First-principles data

Hf3TiN4 [Cmmm], neutral N vacancy (next to 5 Hf and 1 Ti), 32-atom cell / DFT (r2SCAN) / average outward displacement of the defect's nearest neighbors 0.020 Å / largest displacement magnitude among host-lattice atoms 0.059 Å
KCuS [P63/mmc], neutral S-on-Cu antisite, 24-atom cell / DFT (r2SCAN) / average outward displacement of the defect's nearest neighbors 0.260 Å / largest displacement magnitude among host-lattice atoms 0.350 Å
La2AuGa7 [P-4m2], neutral Ga-on-La antisite, 30-atom cell / DFT (r2SCAN) / average outward displacement of the defect's nearest neighbors -0.014 Å / largest displacement magnitude among host-lattice atoms 0.069 Å
Ba3Sc2ZrO9 [P-3m1], neutral Ba vacancy (site 1 of 2), 30-atom cell / DFT (r2SCAN) / average outward displacement of the defect's nearest neighbors 0.054 Å / largest displacement magnitude among host-lattice atoms 0.119 Å
Na2SrO2 [P-3m1, trigonal], neutral Vac_{Na}, 45-atom simulation cell / DFT (r2SCAN) / average outward displacement of the defect's nearest neighbors -0.019 Å / largest displacement magnitude among host-lattice atoms 0.270 Å
HfFeGe [P4/nmm, tetragonal], neutral Fe_{Ge}, 24-atom simulation cell / DFT (r2SCAN) / average outward displacement of the defect's nearest neighbors 0.035 Å / largest displacement magnitude among host-lattice atoms 0.390 Å
Ti6NbMoC4 [R3m, rhombohedral], neutral Nb_{Ti} (site 2 of 2), 24-atom simulation cell / DFT (r2SCAN) / average outward displacement of the defect's nearest neighbors 0.017 Å / largest displacement magnitude among host-lattice atoms 0.021 Å
CeC3O6H3 [R3m], neutral O vacancy (3-fold site), 26-atom cell / DFT-PBEsol / average outward displacement of the defect's nearest neighbors -0.895 Å / largest displacement magnitude among host-lattice atoms 1.162 Å
ordered Ge0.25Si0.75 [Cmcm, orthorhombic], neutral Vac_{Ge}, +2.4% biaxial strain in the (010) plane, 32-atom supercell / DFT-PBEsol / average outward displacement of the defect's nearest neighbors -0.151 Å / largest displacement magnitude among host-lattice atoms 0.197 Å
ordered Sn0.6Ge0.4 [Cm, monoclinic], neutral Vac_{Sn} (site 2 of 6), 30-atom simulation cell / DFT (r2SCAN) / average outward displacement of the defect's nearest neighbors -0.661 Å / largest displacement magnitude among host-lattice atoms 2.374 Å
MgSnIn4Se8 [R3m, rhombohedral], neutral Mg_{In} (4-fold site), 28-atom simulation cell / DFT (r2SCAN) / average outward displacement of the defect's nearest neighbors -0.007 Å / largest displacement magnitude among host-lattice atoms 0.112 Å
CrPt5As [P4/mmm], neutral Cr vacancy, 28-atom cell / DFT-PBEsol / average outward displacement of the defect's nearest neighbors -0.013 Å / largest displacement magnitude among host-lattice atoms 0.017 Å
PbCd2Te3 [Cm, monoclinic], neutral Vac_{Te} (site 2 of 6), 36-atom simulation cell / hybrid DFT (HSE06) / average outward displacement of the defect's nearest neighbors -0.429 Å / largest displacement magnitude among host-lattice atoms 2.182 Å
Ca2MgAu [P4/mmm, tetragonal], neutral Ca_{Mg}, 32-atom simulation cell / DFT (r2SCAN) / average outward displacement of the defect's nearest neighbors 0.042 Å / largest displacement magnitude among host-lattice atoms 0.086 Å
SnGe11 [R3, rhombohedral], neutral Vac_{Sn}, 48-atom simulation cell / DFT (r2SCAN) / average outward displacement of the defect's nearest neighbors -0.408 Å / largest displacement magnitude among host-lattice atoms 0.437 Å
Ta6NbVC4 [P3m1, trigonal], neutral vanadium antisite on the Nb site, 48-atom simulation cell / DFT (r2SCAN) / average outward displacement of the defect's nearest neighbors -0.049 Å / largest displacement magnitude among host-lattice atoms 0.051 Å